Simulation summary

Q: What does DFT-r2SCAN give for Ca2Sc4Bi3O2 (I4/mmm)?
A: The logarithmic derivative of the magnetic moment with respect to volume is 2.42 and the bulk modulus B is 67.9 GPa.

Q: What does DFT-r2SCAN give for ordered V3W0.5Mo0.5 (Amm2, #38)?
A: The logarithmic derivative of the magnetic moment with respect to volume is 9.55 and the bulk modulus B is 189 GPa.

Task: estimate the DFT-r2SCAN result for YMn2Ga5 (I4/mmm, #139).
Answer: logarithmic derivative of the magnetic moment with respect to volume 0.67 and bulk modulus B 82.6 GPa

Task: estimate the DFT-r2SCAN result for Ti3MnCo2 (P4/mmm, #123).
Answer: logarithmic derivative of the magnetic moment with respect to volume 4.19 and bulk modulus B 169 GPa

Task: estimate the DFT-r2SCAN result for TaNb2Mn9 (R-3m, #166).
Answer: logarithmic derivative of the magnetic moment with respect to volume 2.06 and bulk modulus B 82.5 GPa

Q: What does DFT-r2SCAN give for Fe2Co2Al (R-3m, #166)?
A: The logarithmic derivative of the magnetic moment with respect to volume is 0.65 and the bulk modulus B is 170 GPa.

Q: What does DFT-r2SCAN give for EuCuSn2 (Cmcm, #63)?
A: The logarithmic derivative of the magnetic moment with respect to volume is 0.03 and the bulk modulus B is 57.2 GPa.

Task: estimate the r2SCAN+U result for A-site-ordered perovskite TmCu3Mn4O12 (remark: 4f moments left out).
Answer: logarithmic derivative of the magnetic moment with respect to volume 0.74 and bulk modulus B 223 GPa

Q: What does DFT-r2SCAN give for Ti4NbCo5 (P4/mmm, #123)?
A: The logarithmic derivative of the magnetic moment with respect to volume is 1.71 and the bulk modulus B is 167 GPa.

Task: estimate the DFT-r2SCAN result for AgPdF5 (Immm, #71).
Answer: logarithmic derivative of the magnetic moment with respect to volume -0.21 and bulk modulus B 70.4 GPa

Task: estimate the DFT-r2SCAN result for Fe3NiSi4 (R3, #146).
Answer: logarithmic derivative of the magnetic moment with respect to volume 1.39 and bulk modulus B 225 GPa

Task: estimate the DFT-r2SCAN result for CaCo2Ga (R-3m, #166).
Answer: logarithmic derivative of the magnetic moment with respect to volume 0.65 and bulk modulus B 71.8 GPa

Task: estimate the DFT-r2SCAN result for PtIrO4 (Cmmm, #65).
Answer: logarithmic derivative of the magnetic moment with respect to volume 1.24 and bulk modulus B 265 GPa

Q: What does r2SCAN+U give for MgMn3O(PO4)3 (P21/m, #11)?
A: The logarithmic derivative of the magnetic moment with respect to volume is 0.15 and the bulk modulus B is 88.5 GPa.

Task: estimate the r2SCAN+rVV10 result for FeO(O2)(SO4) (P-1).
Answer: logarithmic derivative of the magnetic moment with respect to volume 0.05 and bulk modulus B 14.9 GPa

Q: What does DFT-r2SCAN give for TaCr2B6 (P6/mmm, #191)?
A: The logarithmic derivative of the magnetic moment with respect to volume is 1.70 and the bulk modulus B is 247 GPa.